Simulation summary

orthorhombic Ca1 Pd1 Zn1 in Pnma by r2SCAN -> small-sphere absorption in water over the 400–700 nm range 27 μm²/μm³, small-sphere absorption in water over the 700–1350 nm range 6.0 μm²/μm³
rhombohedral Ga7 Rb1 in R$\bar{3}$m by r2SCAN -> small-sphere absorption in water over the 400–700 nm range 7.7 μm²/μm³, small-sphere absorption in water over the 700–1350 nm range 2.1 μm²/μm³
monoclinic Hf2 Si2 Zn1 in C2/m by r2SCAN -> small-sphere absorption in water over the 400–700 nm range 12 μm²/μm³, small-sphere absorption in water over the 700–1350 nm range 4.7 μm²/μm³
Pd7InAs2Te2 in I4/mmm by r2SCAN -> small-sphere absorption in water over the 400–700 nm range 18 μm²/μm³, small-sphere absorption in water over the 700–1350 nm range 3.0 μm²/μm³
triclinic PtGe$_{2}$ (platinum digermanide) in P$\bar{1}$ by r2SCAN -> small-sphere absorption in water over the 400–700 nm range 11 μm²/μm³, small-sphere absorption in water over the 700–1350 nm range 4.8 μm²/μm³
monoclinic Ag3 Al1 Ga1 Zn1 in P2$_{1}$/m by r2SCAN -> small-sphere absorption in water over the 400–700 nm range 10 μm²/μm³, small-sphere absorption in water over the 700–1350 nm range 1.8 μm²/μm³
CaCu5 in P6/mmm by r2SCAN -> small-sphere absorption in water over the 400–700 nm range 26 μm²/μm³, small-sphere absorption in water over the 700–1350 nm range 3.1 μm²/μm³
monoclinic Sb2 Sr1 in P2$_{1}$/m by r2SCAN+rVV10 -> small-sphere absorption in water over the 400–700 nm range 12 μm²/μm³, small-sphere absorption in water over the 700–1350 nm range 3.2 μm²/μm³
cubic As3 Bi1 Ga4 in P$\bar{4}$3m by r2SCAN+rVV10 -> small-sphere absorption in water over the 400–700 nm range 6.9 μm²/μm³, small-sphere absorption in water over the 700–1350 nm range 1.2 μm²/μm³
hexagonal Cu2 Si1 Sn1 Y2 in P$\bar{6}$m2 by r2SCAN -> small-sphere absorption in water over the 400–700 nm range 21 μm²/μm³, small-sphere absorption in water over the 700–1350 nm range 4.3 μm²/μm³
monoclinic Au2 In3 Y2 in C2/m by r2SCAN -> small-sphere absorption in water over the 400–700 nm range 18 μm²/μm³, small-sphere absorption in water over the 700–1350 nm range 4.5 μm²/μm³
orthorhombic Ag3 Cu1 La2 in Fmmm by r2SCAN -> small-sphere absorption in water over the 400–700 nm range 33 μm²/μm³, small-sphere absorption in water over the 700–1350 nm range 3.3 μm²/μm³
rhombohedral C1 Hf1 Se1 Ti1 in R3m by r2SCAN -> small-sphere absorption in water over the 400–700 nm range 13 μm²/μm³, small-sphere absorption in water over the 700–1350 nm range 5.9 μm²/μm³
trigonal Al8 Y3 Zr1 in P3m1 by r2SCAN -> small-sphere absorption in water over the 400–700 nm range 11 μm²/μm³, small-sphere absorption in water over the 700–1350 nm range 4.7 μm²/μm³
Pd8CuGe2 in Immm by r2SCAN -> small-sphere absorption in water over the 400–700 nm range 18 μm²/μm³, small-sphere absorption in water over the 700–1350 nm range 4.4 μm²/μm³
Rh2AuSn2 in P4/mbm by r2SCAN -> small-sphere absorption in water over the 400–700 nm range 13 μm²/μm³, small-sphere absorption in water over the 700–1350 nm range 7.6 μm²/μm³